{"formula": "Hf3TiN2", "sg": "Amm2", "case": "(111) surface", "xc": "r²SCAN", "specific surface energy [J/m^2]": 2.57}
{"formula": "melilite-type Ba2MnSi2O7", "case": "(001) surface plane", "xc": "r²SCAN", "specific surface energy [J/m^2]": 0.95}
{"formula": "pyrochlore Y2Ge2O7", "case": "(331) surface plane", "xc": "r²SCAN", "remark": "may be polar", "specific surface energy [J/m^2]": 1.62}
{"formula": "hafnium indium nitride Hf3InN", "sg": "Cmcm, #63", "case": "(130) surface plane", "xc": "PBEsol", "specific surface energy [J/m^2]": 1.86}